Calculated properties

Crystal & Symmetry & Theory & Work function [eV] \\
\hline
(116) FeMoTa4 surface & P4/mmm, No. 123 & r2SCAN & 3.90 \\